Calculated properties

PBEsol on r2SCAN geometries run on MoP [P-6m2], Ga on P's site (remark: not checked against measurements) finished: defect formation energy of dissolved Ga, chemical potentials fixed by bulk Ga and bulk P = 1.59 eV